First-principles data

Q: What does r2SCAN on HSE06 geometries give for the Mg_Ga–F_N pair in hexagonal GaN (charge 0, spin 1/2, about C1 symmetry, nucleus: Ga with 4 N at 1.94 to 1.95 Å, 3.14 Å from the atom with the most spin) (remark: this charge is never the stable one)?
A: The ⁶⁹Ga quadrupole coupling constant is 2.44 MHz and the integrated spin magnetization in the atom's Voronoi volume is 0.010 electrons.

Task: estimate the PBEsol on HSE06 geometries result for the Si_Ga–Be_Ga pair in monoclinic Ga₂O₃ (charge +1, spin 1/2, on the Ga site with 4 O at a mean 1.84 Å and the Ga site with 4 O at a mean 1.84 Å, about Cs symmetry, nucleus: Ga with 4 O at 1.83 to 1.87 Å, 3.37 Å from the atom with the most spin, mean of 2 alike).
Answer: ⁶⁹Ga quadrupole coupling constant 21.7 MHz and integrated spin magnetization in the atom's Voronoi volume -0.001 electrons